First-principles data

| Compound | Space group | Case | Theory | Remark | Average electron effective mass [m_0] |
|---|---|---|---|---|---|
| InAl5As6 | #156 | sheared by +3.6% between the [1-100] and [11-20] axes | DFT (LDA) | doubtful | 0.33 |
| B3ScAl2N6 | #157 | - | LAK | - | 0.90 |
| MgGaAlSe4 | #82 | - | r2SCAN+D4 | - | 0.24 |
| Cd3InAlO6 | #160 | cell parameters taken from Zn3InAlO6 | revPBE | - | 0.18 |
| Ba2ZrPbO6 | #225 | -3% (001) biaxial strain | PBE+rVV10L | - | 0.37 |
| ilmenite NiTiO3 | R-3 | -2.4% uniaxial strain along [1-100] | DFT (PBE) | doubtful | 2.48 |
| LiAgCl2 | R-3m | -2% uniaxial strain along [0001] | r2SCAN+rVV10 | - | 0.40 |
| Sc2InGaO6 | #187 | - | DFT (PBEsol) | - | 0.39 |
| KBiTe2 | #166 | - | WC | - | 0.14 |
| W3MoTe8 | #25 | - | GLLB-SC | doubtful | 0.46 |
| Sc3AlN4 | C2/m | +4.5% shear strain between [100] and [010] | DFT (PBE) | doubtful | 0.29 |
| ScSbSeTe2 | - | 2D sheet, ε_biax = +1% in plane | GLLB-SC | - | 0.32 |
| Ba3HfTi2O9 | #38 | +2.4% strain along [001], no Poisson relaxation | DFT (r2SCAN) | - | 0.96 |
| Mg2Zr3O8 | #186 | - | DFT (PBE) | - | 1.98 |
| lanthanum scandate | #156 | - | mBJ | doubtful | 1.47 |
| Sc4GaN5 | #12 | - | DFT (r2SCAN) | - | 0.34 |
| potassium dichloroargentate | #164 | cell parameters taken from RbAgCl2 | rSCAN | - | 0.40 |
| Na2Zn2CSe | #99 | under uniaxial strain of +1.5% in the [110] direction | DFT (PBEsol) | - | 0.11 |
| LAO | #74 | -3% (001) biaxial strain | r2SCAN+rVV10 | - | 0.64 |
| Si2GeO6 | #5 | - | DFT (PBEsol) | - | 0.52 |
| Sb2AsPO10 | #5 | under uniaxial strain of -2.25% in the [001] direction | DFT (PBE) | - | 0.54 |
| In3AlPAs3 | R3m | +0.75% biaxial strain in the (0001) plane | DFT (LDA) | doubtful: the gap is so narrow that the bands may be inverted | 0.02 |
| MgZnW2O8 | P2 | -1.2% uniaxial strain along [001] | DFT (PBEsol) | - | 1.58 |
| Zn2SiGeSb4 | Pc | - | MS2 | doubtful: the gap is so narrow that the bands may be inverted | 0.21 |